First-principles data

| formula | space group | system | method | remark | result |
|---|---|---|---|---|---|
| ordered Fe₂Sb₀.₅P₀.₅ | P4mm, No. 99 | - | DFT-PBE | - | DOS within ~0.4 eV of E_F 0.947 states/eV per atom; highest spin moment of any atom 2.474 μ_B |
| W₂MoS₉ | Cmmm, No. 65 | at 1 GPa | DFT (LDA) | - | DOS within ~0.4 eV of E_F 0.624 states/eV per atom |
| CeC₃O₆H₃ | R3m, No. 160 | - | DFT-PBEsol | doubtful | DOS within ~0.4 eV of E_F 0.508 states/eV per atom |
| Ni11Ge2Se4 | P4mm | +2.4% biaxial strain in the (001) plane, other dimensions held | DFT (LDA) | - | DOS within ~0.4 eV of E_F 0.749 states/eV per atom |